Calculations on OsSe2 (space group Pa-3) with r²SCAN yield a total magnetic moment per atom of 0.0 μB per atom.